| Formula | Space group | Theory | Debye temperature from elastic constants [K] |
|---|---|---|---|
| NiPt2Ta | #139 | DFT-PBEsol | 359.5 |
| GaInMg4N8P2 | #6 | DFT-PBEsol | 647.0 |
| AuHfMnTi | #99 | DFT-PBEsol | 254.3 |
| Lu2N | R-3m | DFT-PBEsol | 277.4 |